Computed values

Calculations on W4VC5 in P-6m2 with DFT (PBEsol) yield an elastic constant C33 of 925.8 GPa, an elastic constant C44 of 251.1 GPa, a Poisson's ratio (Hill average) of 0.231, a longitudinal speed of sound in a polycrystal of 7.171 km/s, a transverse speed of sound in a polycrystal of 4.242 km/s and an elastic Debye temperature of 648.0 K.

Calculations on Bi2O2Te in I4/mmm with DFT (PBEsol) yield an elastic constant C33 of 104.2 GPa, an elastic constant C44 of 33.72 GPa, a Poisson's ratio (Hill average) of 0.293, a longitudinal speed of sound in a polycrystal of 3.707 km/s, a transverse speed of sound in a polycrystal of 2.006 km/s and an elastic Debye temperature of 246.1 K.

Calculations on tetragonal Ti8Fe3Ni in P422 with r2SCAN meta-GGA yield an elastic constant C33 of 270.8 GPa, an elastic constant C44 of 31.86 GPa and a Poisson's ratio (Hill average) of 0.425.

Calculations on tetragonal LaFeCoP2 in I-4m2 with r2SCAN meta-GGA yield an elastic constant C33 of 162.2 GPa, an elastic constant C44 of 75.38 GPa, a Poisson's ratio (Hill average) of 0.246, a longitudinal speed of sound in a polycrystal of 6.085 km/s, a transverse speed of sound in a polycrystal of 3.534 km/s and an elastic Debye temperature of 465.1 K.

With DFT (PBEsol), we obtain for Sr2BiSbO6 in R-3 an elastic constant C33 of 176.5 GPa, an elastic constant C44 of 32.44 GPa, a highest zone-centre vibration of the computed cell of 654.8 cm⁻¹, a Poisson's ratio (Hill average) of 0.349, a longitudinal speed of sound in a polycrystal of 5.150 km/s and a transverse speed of sound in a polycrystal of 2.477 km/s.

With DFT (PBEsol), we obtain for ZrTaTi2Ge2 in P4mm an elastic constant C33 of 313.4 GPa, an elastic constant C44 of 87.29 GPa and a Poisson's ratio (Hill average) of 0.298.

With DFT (PBEsol), we obtain for rhombohedral ordered Mg0.5Cd0.5O in R3m an elastic constant C33 of 206.3 GPa, an elastic constant C44 of 22.15 GPa, a Poisson's ratio (Hill average) of 0.380, a longitudinal speed of sound in a polycrystal of 5.367 km/s, a transverse speed of sound in a polycrystal of 2.361 km/s and an elastic Debye temperature of 329.5 K.

With DFT (PBEsol), we obtain for SnCo3Ge2 in P6/mmm an elastic constant C33 of 324.2 GPa, an elastic constant C44 of 88.25 GPa, a Poisson's ratio (Hill average) of 0.253, a longitudinal speed of sound in a polycrystal of 5.966 km/s, a transverse speed of sound in a polycrystal of 3.433 km/s and an elastic Debye temperature of 469.1 K.

With DFT (PBEsol), we obtain for rhombohedral GaGeSb in R-3m an elastic constant C33 of 116.0 GPa, an elastic constant C44 of 26.77 GPa, a Poisson's ratio (Hill average) of 0.267, a Vickers hardness (empirical estimate) of 4.545 GPa, a longitudinal speed of sound in a polycrystal of 4.158 km/s and a transverse speed of sound in a polycrystal of 2.344 km/s.

With HSE06 hybrid DFT, we obtain for hexagonal TaB2 in P6_3/mmc an elastic constant C33 of 699.5 GPa, an elastic constant C44 of 273.9 GPa, a Poisson's ratio (Hill average) of 0.169, a longitudinal speed of sound in a polycrystal of 7.460 km/s, a transverse speed of sound in a polycrystal of 4.706 km/s and an elastic Debye temperature of 723.4 K. In experiments on TaB2 (P6/mmm), the Debye temperature is 452 K (calorimetric, low temperature, acoustic modes only convention, low-temperature heat capacity).

With DFT (PBEsol), we obtain for hexagonal Ta3TiV2N6 in P-6 an elastic constant C33 of 662.6 GPa, an elastic constant C44 of 173.4 GPa, a Poisson's ratio (Hill average) of 0.247, a longitudinal speed of sound in a polycrystal of 7.144 km/s, a transverse speed of sound in a polycrystal of 4.139 km/s and an elastic Debye temperature of 629.4 K.

With DFT (PBEsol), we obtain for tetragonal Sr4Ag2N in I4/mmm an elastic constant C33 of 55.63 GPa, an elastic constant C44 of 9.41 GPa, a Poisson's ratio (Hill average) of 0.303, a longitudinal speed of sound in a polycrystal of 3.417 km/s, a transverse speed of sound in a polycrystal of 1.816 km/s and an elastic Debye temperature of 195.1 K.

Calculations on tetragonal PdNiSn in P4_2/mmc with DFT (PBEsol) yield an elastic constant C33 of 222.9 GPa, an elastic constant C44 of 64.47 GPa, a Poisson's ratio (Hill average) of 0.360, a longitudinal speed of sound in a polycrystal of 4.579 km/s, a transverse speed of sound in a polycrystal of 2.141 km/s and an elastic Debye temperature of 280.3 K.

With DFT (PBEsol), we obtain for tetragonal BaHgIn3 in I-4m2 an elastic constant C33 of 67.11 GPa, an elastic constant C44 of 10.98 GPa, a Poisson's ratio (Hill average) of 0.357, a longitudinal speed of sound in a polycrystal of 2.734 km/s, a transverse speed of sound in a polycrystal of 1.290 km/s and an elastic Debye temperature of 141.4 K.

Calculations on tetragonal ZnRuAs in P4/nmm with HSEsol yield an elastic constant C33 of 288.1 GPa, an elastic constant C44 of 50.85 GPa, a Poisson's ratio (Hill average) of 0.293, a longitudinal speed of sound in a polycrystal of 5.457 km/s, a transverse speed of sound in a polycrystal of 2.954 km/s and an elastic Debye temperature of 394.7 K.

With DFT (PBEsol), we obtain for Li2SrSnTe4 in I-42m an elastic constant C33 of 32.97 GPa, an elastic constant C44 of 12.52 GPa, a highest zone-centre vibration of the computed cell of 317.8 cm⁻¹, a Poisson's ratio (Hill average) of 0.304, a longitudinal speed of sound in a polycrystal of 2.980 km/s and a transverse speed of sound in a polycrystal of 1.581 km/s.

With HSE06 hybrid DFT, we obtain for TiTa3C2P2 in P3m1 an elastic constant C33 of 452.4 GPa, an elastic constant C44 of 223.6 GPa, a Poisson's ratio (Hill average) of 0.222, a longitudinal speed of sound in a polycrystal of 6.642 km/s, a transverse speed of sound in a polycrystal of 3.970 km/s and an elastic Debye temperature of 555.1 K.

Calculations on tetragonal TiWMo2Si8 in P4/mmm with DFT (PBEsol) yield an elastic constant C33 of 447.3 GPa, an elastic constant C44 of 202.8 GPa, a Poisson's ratio (Hill average) of 0.174, a longitudinal speed of sound in a polycrystal of 7.983 km/s, a transverse speed of sound in a polycrystal of 5.014 km/s and an elastic Debye temperature of 691.5 K.

With HSE06 hybrid DFT, we obtain for tetragonal NbMoN in P4/nmm an elastic constant C33 of 578.2 GPa, an elastic constant C44 of 148.8 GPa, a Poisson's ratio (Hill average) of 0.252, a longitudinal speed of sound in a polycrystal of 7.915 km/s, a transverse speed of sound in a polycrystal of 4.557 km/s and an elastic Debye temperature of 654.8 K.

Calculations on trigonal KLiZrF6 in P312 with DFT (PBEsol) yield an elastic constant C33 of 32.08 GPa, an elastic constant C44 of 12.82 GPa, a Poisson's ratio (Hill average) of 0.295, a longitudinal speed of sound in a polycrystal of 3.807 km/s, a transverse speed of sound in a polycrystal of 2.054 km/s and an elastic Debye temperature of 270.6 K.

Calculations on PtAuSn4 in P4/mmm with DFT (PBEsol) yield an elastic constant C33 of 126.5 GPa, an elastic constant C44 of 6.55 GPa, a Drude plasma energy (mean over directions) of 5.889 eV, a Drude plasma energy (in the basal plane) of 5.467 eV, a Drude plasma energy (along c) of 6.652 eV and a resistivity times mean free path, ρλ (mean over directions) of 12.73 10⁻¹⁶ Ω m².

Calculations on tetragonal Sr2PtSe in P4/mmm with DFT (PBEsol) yield an elastic constant C33 of 108.2 GPa, an elastic constant C44 of 16.44 GPa, a Poisson's ratio (Hill average) of 0.274, a longitudinal speed of sound in a polycrystal of 3.525 km/s, a transverse speed of sound in a polycrystal of 1.966 km/s and an elastic Debye temperature of 212.4 K.

Calculations on tetragonal CaPdAlSi2 in I-4m2 with DFT (PBEsol) yield an elastic constant C33 of 220.8 GPa, an elastic constant C44 of 64.22 GPa, a Poisson's ratio (Hill average) of 0.266, a longitudinal speed of sound in a polycrystal of 6.333 km/s, a transverse speed of sound in a polycrystal of 3.577 km/s and an elastic Debye temperature of 458.7 K.

Calculations on RbScMgBr6 in P312 with DFT (PBEsol) yield an elastic constant C33 of 14.08 GPa, an elastic constant C44 of 5.79 GPa, a Poisson's ratio (Hill average) of 0.312, a longitudinal speed of sound in a polycrystal of 2.590 km/s, a transverse speed of sound in a polycrystal of 1.355 km/s and an elastic Debye temperature of 138.8 K.